{"compound": "cubic strontium disilicide", "system": "lead substitutional on silicon (Pb_Si), sublattice concentration 1/16", "method": "DFT (LDA)", "calculated ε(lowest unoccupied) − ε(highest occupied) [eV]": 0.000}
{"compound": "ScInSe3", "space_group": "P3m1", "system": "sheet, 1 layer", "method": "optB88-vdW", "remark": "doubtful", "EA [eV]": 4.19}
{"compound": "MnFe intermetallic", "space_group": "Pm3̄m", "method": "DFT (LDA)", "mean atomic volume [Å³/atom]": 10.3}
{"compound": "In₅P₃As₂", "space_group": "Cm", "system": "neutral vacant phosphorus site (Va_P) (site 1 of 2), 30-atom supercell, referenced to the pure elements", "method": "DFT-PBEsol", "energy of formation [eV]": 2.50}
{"compound": "Ta₃Ga₂ intermetallic", "system": "slab model of the (100) surface, slab thickness of about 10 Å", "method": "DFT (LDA)", "density of states N(E) averaged over approximately EF ± 0.2 eV [states/eV per atom]": 0.675}
{"compound": "WReS₂Te₂", "space_group": "Pm", "system": "two-dimensional structure, 1 monolayer", "method": "DFT (LDA)", "remark": "doubtful", "E_vac − EF [eV]": 4.24}
{"compound": "Pb4SnTe5", "space_group": "C2/m", "method": "DFT-PBEsol", "mean atomic volume [Å³/atom]": 33.0}
{"compound": "Ga₂AlBAs₄", "space_group": "P3m1", "system": "cadmium substitutional on aluminum (Cd_Al), sublattice concentration 1/9", "method": "DFT-PBEsol", "lattice constant a [Å]": 3.832, "cell parameter along the c axis [Å]": 12.87, "average distance from the impurity site to the 4 nearest atoms [Å]": 2.529, "per-atom volume change ΔV/V0 [%]": 0.260}
{"compound": "NbWS3Te", "space_group": "P3m1", "system": "Ta substituting for Nb, 1 in 4", "method": "PBE+D3(BJ)", "remark": "doubtful", "density of states N(E) averaged over approximately EF ± 0.4 eV [states/eV per atom]": 0.472}
{"compound": "TaNbB₂ (tantalum niobium boride)", "space_group": "Amm2", "system": "chlorine substitutional on boron (Cl_B) (site 1 of 2), dopant: Cl, 12.5%", "method": "DFT-PBEsol", "lattice constant a [Å]": 3.299, "b [Å]": 3.285, "cell parameter along the c axis [Å]": 8.618, "average distance from the impurity site to the 2 nearest atoms [Å]": 2.331, "per-atom volume change ΔV/V0 [%]": 4.585}
{"compound": "ZnGeHfSnO₆", "space_group": "R3", "method": "DFT (LDA)", "ΔHf [eV atom⁻¹]": -2.28}
{"compound": "alpha-stannous oxide", "space_group": "P4/nmm", "system": "two-dimensional structure, 2-layer", "method": "PBE+D3(BJ)", "EA [eV]": 3.48, "measured": "SnO (P4/nmm): electron affinity = 3.8 eV (printed film about 4 nm thick, UPS)"}
{"compound": "Nb₂WVO₈ (niobium tungsten vanadium oxide)", "space_group": "Cmm2", "system": "neutral vacant oxygen site (Va_O) (site 1 of 4), 24 atoms per supercell", "method": "DFT-HSE06", "remark": "not the ground state", "net magnetic moment of the simulation cell (spin only) [μ_B]": 3.981, "largest on-site spin moment [μ_B]": 1.492}
{"compound": "Fe₂Co intermetallic", "space_group": "Fmmm", "system": "(100) surface plane, d_slab = 4.2 Å", "method": "DFT-PBEsol", "E_vac − EF [eV]": 3.97}
{"compound": "Ga₃Te₂Se", "space_group": "C2/m", "system": "two-dimensional structure, 1 monolayer", "method": "PBE+D3(BJ)", "ΔHf [eV atom⁻¹]": -0.31}
{"compound": "SnGe₂ (tin germanide)", "space_group": "P3m1", "system": "neutral interstitial hydrogen atom (Hᵢ), supercell of 24 atoms, under germanium-rich conditions", "method": "TPSS", "remark": "doubtful: it includes the strain energy of another functional's geometry", "energy of formation [eV]": 1.39}